Formula	Theory	Remark	Bond dissociation energy at 0 K [eV]
the gas-phase dissociation Co(MeCp)2 → Co(MeCp) + MeCp	r2SCAN-D4//ωB97X-D3(BJ)	not checked against measurements	4.05